| crystal | symmetry | case | theory | remark | result |
|---|---|---|---|---|---|
| vacuum-separated ZrO₂ (101) slab containing 6 cation planes and constructed from the tetragonal structure (space group P42/nmc) | - | indexed on a 3.6 × 3.6 × 5.2 Å cell, bare, doped with 2 In for Zr and 1 O vacancy per 45 Å² cell, dopants in the outermost cation layer | LDA on r2SCAN+rVV10 geometries | not checked against measurements | In incorporation energy per In (bixbyite In₂O₃ in, monoclinic ZrO₂ out) 0.173 eV per In; E_vac offset change vs. undoped film (dopant-side face − far face) -0.08 eV |
| Ge(111), with one H on each top Ge atom | - | etch step (*Ge)2GeF2 + HCl(g) → (*Ge)GeClF2 + *GeH (HCl breaking the Ge-Ge back bond; once the site has reacted with 1 HF), 1.25 nm² cell | r2SCAN+rVV10 | - | transition-state shift in the cell's outward dipole moment, referenced to the surface before the step -0.16 e Å; Hirshfeld (stockholder) charge of the reacting chlorine atom in the activated complex -0.08 e; Hirshfeld (stockholder) charge of the reacting hydrogen atom in the activated complex -0.01 e; change in outward dipole moment per cell from the initial surface to the adsorbed products -0.14 e Å |
| hexagonal La2O3 | P-3m1 | F on O's site next to Si on La's site, charge +1, spin 1/2, on the O site with 6 La at a mean 2.73 Å, about C1 symmetry, nucleus: La with 7 O at 2.32 to 2.88 Å, 3.76 Å from the atom with the most spin | DD-PBE0 on HSE06 geometries | this charge is never the stable one; the cell is far too small for this state | integrated spin magnetization in the atom's Voronoi volume 0.114 electrons |
| self-trapped holes (a peroxide at charge +2) in amorphous Ga-Zn oxide (Ga:Zn = 5:1) | - | mean over sites at the top of the valence band, Fermi level at the conduction band minimum, against the perfect film | HISS | a learned potential made the glass; not checked against measurements, and a related check on crystals missed | E_f (q = +2) 6.06 eV |
| amorphous In₂O₃ | - | In atom (bonded to 5 O; 2.60 Å from the defect) at an O vacancy holding two H (charge +2; as one H on metal and a hydroxyl; the missing O was bonded to 4 In; nearest metals In at 2.0 Å, In at 2.3 Å, In at 2.4 Å, In at 2.9 Å and In at 4.0 Å) | HSE06 on r2SCAN geometries | such values missed their lab check, which had only other elements; a learned potential made the glass | ¹¹⁵In NMR quadrupolar coupling parameter C_Q -168 MHz |
| monoclinic ZrO2 | P21/c | Si on Zr's site next to interstitial O, charge -1, spin 1/2, about C1 symmetry, nucleus: Zr with 8 O at 2.07 to 2.40 Å, 2.26 Å from the atom with the most spin | r2SCAN on HSE06 geometries | this charge is never the stable one; the isotropic part is numerically unsure by about 3 MHz; the isotropic part lacks core polarization; in a test radical the isotropic part was over 25% off the all-electron value | isotropic hyperfine parameter a for zirconium-91 10.4 MHz |
| amorphous In-Ga-Zn-O (In:Ga:Zn = 1:3:2) | - | O atom (bonded to 2 Ga and 1 Zn at 1.84 to 2.00 Å), defect-free, quenched sample 6 | LAK on r2SCAN geometries | such values missed their lab check; a learned potential made the glass | ¹⁷O quadrupolar coupling constant C_Q 4.56 MHz |
| amorphous In-Zn oxide (In:Zn = 1:5) | - | O atom (bonded to 4 Zn; 3.19 Å from the defect) at an O vacancy (charge +2; the missing O was bonded to 4 Zn; nearest metals Zn at 1.9 Å, Zn at 2.2 Å, Zn at 2.5 Å, Zn at 2.5 Å and Zn at 3.3 Å) | HSE06 on r2SCAN geometries | such values missed their lab check; a learned potential made the glass | ¹⁷O quadrupolar coupling constant C_Q -2.06 MHz |
| Pca2_1 HfO₂:(Y,Ge) with 12.5% Y and 6.25% Ge on the cation sublattice and 3.12% charge-compensating V_O on the O sublattice | - | stress-free, one quasi-random Hf26Y4Ge2O62 cell, single domain, axis 1 the long one and 3 along the polarization as counted from fluorite | LDA | not checked against measurements | piezoelectric coefficient d31 -0.2 pm/V; piezoelectric coefficient d32 -1.0 pm/V; piezoelectric coefficient d15 1.4 pm/V; piezoelectric coefficient d24 10.9 pm/V |
| ruthenium monoaluminide (RuAl) | Pm3̄m | tantalum atoms randomly occupying aluminum lattice sites, 2.8 per 100 lattice sites, or 6% of the Al sites | r2SCAN on PBEsol geometries | - | Fermi-level DOS per atom 0.74 states/(eV atom) |
| amorphous In-Ga-Zn oxide (In:Ga:Zn = 3:1:1) | - | O atom (bonded to 2 In and 2 Zn at 1.96 to 2.21 Å), defect-free, quenched sample 5 | r2SCAN with semicore states | such values missed their lab check; a learned potential made the glass | ¹⁷O quadrupolar coupling constant C_Q 1.82 MHz |
| a-InGaO (In:Ga = 1:5) | - | O atom (bonded to 3 Ga; 3.66 Å from the defect) at interstitial H (charge -1; as a hydroxyl; nearest metals Ga at 2.6 Å, In at 2.7 Å, Ga at 2.8 Å, Ga at 3.1 Å and Ga at 3.2 Å) | r2SCAN | such values missed their lab check; a learned potential made the glass; metals trap two of the electrons, and in HSE06 such forms are almost never as stable as charge +1; includes a lasting rearrangement of the glass | ¹⁷O quadrupolar coupling constant C_Q 5.51 MHz; electric-field-gradient (EFG) asymmetry η 0.17 |
| CoH* + H* -> Co* + H₂* on cobalt(0001) | - | - | harmonic transition-state theory on rev-vdW-DF2 | this method missed its lab check on barriers; the saddle is only one stage's, and another may be higher; DFT didn't follow the whole path | log10 of the forward rate constant in site⁻¹ s⁻¹ at 300 °C and unit coverages 5.5; log10 of the forward rate constant in site⁻¹ s⁻¹ at 400 °C and unit coverages 6.8 |
| wurtzite-type ZnS with calcium substituted on 8.33% of the cation sites | - | stress-free, one quasi-random Zn44Ca4S48 cell | HSE06 | not checked against measurements | unit-cell parameter a 3.895 Å; lattice constant c 6.316 Å |
| gaseous TaO2F | - | name: fluorodioxotantalum | binary-encounter-Bethe (BEB) theory on G0W0 levels//ωB97X-D3(BJ) | not checked against measurements | σ_ion (total, electron impact, 12 eV) 0.0787 Å²; σ_ion (total, electron impact, 15 eV) 0.924 Å²; σ_ion (total, electron impact, 20 eV) 2.76 Å²; σ_ion (total, electron impact, 30 eV) 5.37 Å²; σ_ion (total, electron impact, 50 eV) 7.83 Å²; σ_ion (total, electron impact, 70 eV) 8.73 Å² |
| a-InGaO (In:Ga = 1:1) | - | Ga atom (with a share of the trapped electrons; neighbours O at 1.87, 1.89 and 1.89 Å; nearest metal Ga at 2.40 Å; 3.89 Å from the defect) at interstitial H (charge -1; as a hydroxyl; nearest metals Ga at 2.6 Å, In at 2.6 Å, In at 2.6 Å, Ga at 3.1 Å and In at 3.2 Å) | HSE06 on r2SCAN geometries | such values missed their lab check; a learned potential made the glass; it may ionize in a larger cell; metals trap two of the electrons, and in HSE06 such forms are almost never as stable as charge +1; includes a lasting rearrangement of the glass | ⁷¹Ga quadrupolar coupling constant C_Q -21.0 MHz; electric-field-gradient (EFG) asymmetry η 0.84 |
| monoclinic hafnium(IV) oxide | - | In_Hf–Ta_Hf center, charge 0, atom: Ta with 7 O at 1.93 to 2.22 Å, part of the defect | PBEsol ΔSCF on r2SCAN geometries | such values missed their lab check, which had only other elements; the frozen core may make Ta's shifts 10 to 20% too large | Ta 4f core-level binding energy shift relative to substitutional Ta on the Hf site in charge state +1 -0.31 eV |
| Mn replacing Si at the coincidence-lattice interface between Si-terminated CoSi₂(111) and N-terminated TaN(0001) in the WC structure | - | most stable site, one solute atom per 0.86 nm², matched at 7:12 surface cells, rotated by 10.9°, TaN strained by -2.2% and -2.2% | r2SCAN | an idealized interface, with no sites tried inside the TaN; a lower structure may exist; the clean interface may be only metastable | r_min(Mn–N) measured from the solute 1.93 Å; r_min(Mn–Co) measured from the solute 2.45 Å; r_min(Mn–Ta) measured from the solute 2.59 Å; r_min(Mn–Si) measured from the solute 2.60 Å; Bader charge on the Mn solute atom 1.10 e; Hirshfeld spin moment of the Mn solute 2.99 Bohr magnetons |
| alpha-aluminum(III) oxide | R3̄c | F_O–Mg_Al center, charge +1, spin 1/2, about C1 symmetry, nucleus: O with 3 Al at 1.88 to 2.08 Å and 1 Mg at 2.22 Å, with the most spin | DD-PBE0 on HSE06 geometries | HSE06, which gave the structure, may spread the hole too far | ¹⁷O A_iso -56.8 MHz; A_dip(¹⁷O) (A∥ = A_iso + 2A_dip) -118 MHz; electric quadrupole interaction constant eQV_zz/h of O-17 -13.3 MHz; integrated spin magnetization in the atom's Voronoi volume 0.763 electrons |
| aqueous scission of the aluminum–nitrogen bond in AlF₂(H₂O)-NHAl(OH)₂(H₂O) (a molecular model for AlN) by HF in the presence of H₃O⁺ | - | 3 further explicit waters, etchant at 1 mol/L, its parts already together, a path on which the metal first binds the new group | LC-ωPBE-D3(BJ)/SMD//B3LYP-D4 | this method missed its lab check; includes the metal's uptake of water; the metal may hold too few waters; forms with a further bridge, which can be much lower, were left out | Gibbs free energy of the reactant complex relative to the separated reactants at 25 °C -55.6 kJ/mol; ΔG‡(TS1) vs. separated reactants (Al–F formation + H transfer, 25 °C) -44.7 kJ/mol; G_rel of the intermediate after coordination of a new non-water ligand to the metal and before bond cleavage (25 °C, reference: separated reactants) -74.1 kJ/mol; Gibbs free energy of TS2 (Al–N bond cleavage) relative to the separated reactants at 25 °C -20.2 kJ/mol; Gibbs free energy of the product complex relative to the separated reactants at 25 °C -129.5 kJ/mol |
| the reaction H2O* → OH* + H* on Mo(110) precovered with 12.5 CO per nm² | - | 1.12 nm² cell | harmonic transition-state theory on optB88-vdW//rev-vdW-DF2 | the same calculation in rev-vdW-DF2 missed its lab check on clean surfaces' barriers; any barrier to entering the layer is left out | log10 of the reactive sticking probability at 300 °C, assuming no blocking by the layer -6.0 |
| post-reaction complex of the ligand exchange MoO(CH₃)Cl₃ + Al(CH₃)₃ → MoO(CH₃)₂Cl₂ + Al(CH₃)₂Cl in the gas phase | - | singlet | r2SCAN-D4//ωB97X-D3(BJ) | not checked against measurements | enthalpy minus the summed enthalpies of the isolated reactants, all at 298 K -109.6 kJ/mol |
| gas-phase ligand exchange between TiH₂I₂ and BH₃ to form TiH₃I and BH₂I | - | - | collision-limit rate theory on ωB97M-V//ωB97X-D3(BJ) | not checked against measurements; no saddle was found, and the real rate may be far lower; the pair may be trapped as a complex | log10 k_∞ at 100 °C (upper limit, k_∞ in cm³ molecule⁻¹ s⁻¹) -25.0; log10 k_∞ at 200 °C (upper limit, k_∞ in cm³ molecule⁻¹ s⁻¹) -21.5; log10 k_∞ at 300 °C (upper limit, k_∞ in cm³ molecule⁻¹ s⁻¹) -19.2; log10 k_∞ at 400 °C (upper limit, k_∞ in cm³ molecule⁻¹ s⁻¹) -17.6 |
| HfZrO4 | P21 | Br on O's site, an ordered alloy, on the 2a site with 2 Zr + 1 Hf + 1 O neighbours at a mean 2.21 Å | r2SCAN with HSE06 band edges + a polaron self-interaction correction | such peaks were too low in GaN; this method missed its lab check on levels | peak emission energy E_em for hole capture at charge 0 (if radiative) 4.08 eV |